{"compound": "Pb4CdS2Te3", "space_group": "Cm, #8", "method": "PBEsol", "atomic volume [Å³/atom]": 29.1}